First-principles data

Q: What does r2SCAN and r2SCAN+rVV10 give for CdInPS (R3m) (remark: signs depend on the cell's orientation)?
A: The bare electronic contribution to r33 is -3.30 pm/V, the bare electronic contribution to r22 is 2.18 pm/V, the bare electronic contribution to r51 is 1.38 pm/V and the bare electronic contribution to r13 is 1.30 pm/V.

Task: estimate the r2SCAN meta-GGA result for BaPtO3 (P63mc) (remark: signs depend on the cell's orientation).
Answer: ionic contribution to the electro-optic coefficient r33 0.75 pm/V, ionic contribution to the electro-optic coefficient r13 0.64 pm/V and ionic contribution to the electro-optic coefficient r51 0.41 pm/V

Q: What does r2SCAN+SOC give for electrons in TlHoSe2 (R-3m)?
A: The largest ratio of power factor to scattering time at 300 K is 22 ×10¹⁰ W/(m K² s), the largest ratio of power factor to scattering time at 600 K is 65 ×10¹⁰ W/(m K² s) and the largest ratio of power factor to scattering time at 900 K is 100 ×10¹⁰ W/(m K² s).

Task: estimate the r2SCAN meta-GGA result for Mn2RuSi (F-43m).
Answer: mean linear CTE at 300 K 13.6 ppm/°C, mean CLTE, 300 K to 1000 K 14.4 ppm/°C, full-QHA average linear expansion coefficient α at 300 K 14.4 ppm/°C, mode-averaged Grüneisen parameter ⟨γ⟩ at T = 300 K 1.96, thermal pressure coefficient at 300 K 5.9 MPa/K and zero-point volume expansion 0.63 % of volume